low-density amorphous structure of InGaZnO<sub>4</sub> at 5.53 grams per cubic centimetre, O atom (bonded to 1 In, 1 Ga and 1 Zn; 3.21 Å from the defect) at an O vacancy holding two H (charge +2; as one H on metal and a hydroxyl; the missing O was bonded to 2 In and 2 Zn; nearest metals In at 1.9 Å, In at 2.1 Å, Zn at 2.4 Å, Zn at 3.1 Å and Ga at 3.6 Å) | HSE06 on r²SCAN geometries (remark: such values missed their lab check; a learned potential made the glass; the sign means little, as η is near 1) | C_Q(¹⁷O): -3.87 MHz
amorphous indium gallium zinc oxide with an atomic ratio of In:Ga:Zn = 4:1:1, O atom (bonded to 4 In; 3.10 Å from the defect) at interstitial H (charge -1; as H on metal; nearest metals In at 1.8 Å, In at 1.9 Å, Zn at 3.1 Å, In at 3.3 Å and Ga at 3.3 Å) | HSE06 on r²SCAN geometries (remark: such values missed their lab check; a learned potential made the glass; usually not the lowest form at this charge) | C_Q(¹⁷O): 2.63 MHz
a-Ga<sub>2</sub>O<sub>3</sub>, O atom (bonded to 4 Ga; 3.50 Å from the defect) at an O vacancy (charge +2; the missing O was bonded to 3 Ga; nearest metals Ga at 2.1 Å, Ga at 2.4 Å, Ga at 3.0 Å, Ga at 3.2 Å and Ga at 3.5 Å) | HSE06 on r²SCAN geometries (remark: such values missed their lab check; a learned potential made the glass; the structure isn't a minimum in HSE06; includes a lasting rearrangement of the glass) | C_Q(¹⁷O): 2.84 MHz
amorphous indium gallium zinc oxide with an atomic ratio of In:Ga:Zn = 2:1:1, O atom (bonded to 1 In and 2 Ga at 1.86 to 2.12 Å), melt-quench model no. 2, without defects | LAK on r²SCAN geometries (remark: such values missed their lab check; a learned potential made the glass) | C_Q(¹⁷O): 5.32 MHz
amorphous In-Zn oxide (In:Zn = 1:3), O atom (bonded to 1 In and 3 Zn; to 4 Zn without the defect; 2.44 Å from the defect) at interstitial H (charge -1; as H on metal; nearest metals Zn at 1.6 Å, Zn at 1.8 Å, Zn at 1.8 Å, Zn at 2.5 Å and Zn at 3.3 Å) | HSE06 on r²SCAN geometries (remark: such values missed their lab check; a learned potential made the glass; usually not the lowest form at this charge) | C_Q(¹⁷O): 4.56 MHz
amorphous indium gallium zinc oxide with an atomic ratio of In:Ga:Zn = 3:1:2, O atom (bonded to 2 In and 2 Zn at 2.02 to 2.39 Å), melt-quench model no. 5, without defects | r²SCAN with semicore states (remark: such values missed their lab check; a learned potential made the glass) | C_Q(¹⁷O): 4.35 MHz
amorphous indium gallium zinc oxide with an atomic ratio of In:Ga:Zn = 2:1:2, O atom (bonded to 2 In and 1 Ga; 3.51 Å from the defect) at interstitial H (charge +1; as a hydroxyl; nearest metals Ga at 2.3 Å, Ga at 2.5 Å, Zn at 2.7 Å, Ga at 3.3 Å and In at 3.3 Å) | LAK on r²SCAN geometries (remark: such values missed their lab check; a learned potential made the glass; includes a lasting rearrangement of the glass) | C_Q(¹⁷O): 4.60 MHz
amorphous indium gallium zinc oxide with an atomic ratio of In:Ga:Zn = 1:1:4, O atom (neighbours Zn at 1.88 Å (which has 3 O), Zn at 2.11 Å (4 O), In at 2.15 Å (6 O), In at 2.21 Å (6 O); 2.75 Å from the defect) at an O vacancy holding one H (charge +1; as H on metal; the missing O was bonded to 1 Ga and 2 Zn; nearest metals Zn at 1.9 Å, Ga at 1.9 Å, Zn at 2.3 Å, Zn at 3.5 Å and In at 3.6 Å) | DFT (r2SCAN) (remark: such values missed their lab check; a learned potential made the glass) | C_Q(¹⁷O): -1.82 MHz | EFG asymmetry parameter η: 0.79
amorphous In-Ga-Zn oxide (In:Ga:Zn = 5:1:3), O atom (bonded to 2 In and 2 Zn at 1.96 to 2.16 Å), defect-free, quenched sample 2 | DFT (r2SCAN) (remark: such values missed their lab check; a learned potential made the glass) | C_Q(¹⁷O): 2.50 MHz | EFG asymmetry parameter η: 0.63
amorphous In-Ga-Zn oxide (In:Ga:Zn = 1:2:1), O atom (bonded to 1 In and 2 Ga; 3.64 Å from the defect) (the higher in coupling of 2 such) at interstitial H (charge -1; as a hydroxyl; nearest metals Ga at 2.5 Å, Ga at 2.6 Å, Zn at 2.6 Å, In at 2.8 Å and Ga at 2.8 Å) | DFT (r2SCAN) (remark: such values missed their lab check; a learned potential made the glass; it may ionize in a larger cell; metals trap two of the electrons, and in HSE06 such forms are almost never as stable as charge +1) | C_Q(¹⁷O): 5.30 MHz | EFG asymmetry parameter η: 0.46
amorphous In-Ga-Zn oxide (In:Ga:Zn = 10:1:1), O atom (bonded to 4 In at 2.07 to 2.33 Å) (the higher in coupling of 2 such), defect-free, quenched sample 3 | r²SCAN with semicore states (remark: such values missed their lab check; a learned potential made the glass) | C_Q(¹⁷O): -2.58 MHz
amorphous indium gallium zinc oxide with an atomic ratio of In:Ga:Zn = 3:2:1, O atom (bonded to 2 In and 2 Ga; 3.17 Å from the defect) at an O vacancy holding two H (charge +2; as one H on metal and a hydroxyl; the missing O was bonded to 2 In and 1 Zn; nearest metals In at 1.9 Å, Zn at 2.3 Å, In at 2.6 Å, Ga at 2.9 Å and Ga at 3.3 Å) | LAK on r²SCAN geometries (remark: such values missed their lab check; a learned potential made the glass; the sign means little, as η is near 1) | C_Q(¹⁷O): 2.77 MHz
indium gallium oxide (amorphous, 1 In per 5 Ga), O atom (bonded to 3 Ga; 2.85 Å from the defect) at an O vacancy holding one H (charge +1; as H on metal; the missing O was bonded to 3 Ga; nearest metals Ga at 1.9 Å, Ga at 2.1 Å, Ga at 2.3 Å, In at 3.0 Å and Ga at 3.4 Å) | HSE06 on r²SCAN geometries (remark: such values missed their lab check; a learned potential made the glass) | C_Q(¹⁷O): 4.91 MHz
amorphous indium gallium zinc oxide with an atomic ratio of In:Ga:Zn = 1:3:6, O atom (bonded to 2 Ga and 1 Zn; 2.87 Å from the defect) at an O vacancy holding one H (charge +1; as H on metal; the missing O was bonded to 1 In, 2 Ga and 1 Zn; nearest metals Ga at 1.8 Å, Zn at 1.9 Å, In at 2.6 Å, Ga at 2.9 Å and Ga at 3.3 Å) | DFT (r2SCAN) (remark: such values missed their lab check; a learned potential made the glass; includes a lasting rearrangement of the glass) | C_Q(¹⁷O): 5.14 MHz | EFG asymmetry parameter η: 0.34
a-In<sub>2</sub>O<sub>3</sub>, O atom (bonded to 3 In; 3.48 Å from the defect) at interstitial H (charge +1; as a hydroxyl; nearest metals In at 2.7 Å, In at 2.7 Å, In at 2.8 Å, In at 3.1 Å and In at 3.3 Å) | DFT (r2SCAN) (remark: such values missed their lab check; a learned potential made the glass; includes a lasting rearrangement of the glass) | C_Q(¹⁷O): 3.87 MHz | EFG asymmetry parameter η: 0.43
indium zinc oxide (amorphous, 1 In per 2 Zn), O atom (bonded to 3 In and 1 Zn at 1.97 to 2.40 Å), melt-quench model no. 1, without defects | HSE06 on r²SCAN geometries (remark: such values missed their lab check; a learned potential made the glass) | C_Q(¹⁷O): 2.96 MHz